When a single Cu adatom on Pb-substituted Ru(0001) (Pb in 1/4 of the top layer) is calculated with GGA-PBEsol (remark: the added element's arrangement is assumed), the adatom–Ru bond length (shortest) at the most stable site is 2.52 Å, the height h at the preferred adsorption site, above the top atom of the clean surface is 1.08 Å, the net atomic charge from Bader analysis at the most stable site is -0.02 e and the unsigned Hirshfeld spin moment of the adatom in its ground-state adsorption site is 0.00 μB.